DFT results

compound & system & method & remark & core-level Al 2p3/2 binding-energy shift (relative to the substrate's own line) [eV] & initial-state part of the Al 2p3/2 shift (relative to the substrate's own line) [eV] & final-state (screening) part of the Al 2p3/2 shift (relative to the substrate's own line) [eV] \\
\hline
amorphous Al$_2$O$_3$ with 7.2 F atoms/nm² & surface Al atom (bonded to 2 F and 2 O, and to N of the adsorbate; 0.8 Å below the adsorbate-free surface's top heavy atom) beside intact adsorbed SiMe2(NMe2)2, coverage 0.90 × 10¹⁴ cm⁻² & r2SCAN ΔSCF on r2SCAN+rVV10 geometries & its lab check passed, but had no case like this; one small patch, and a learned potential made the glass; the surface is metastable, as it has a lower form & 0.06 & -0.17 & 0.23 \\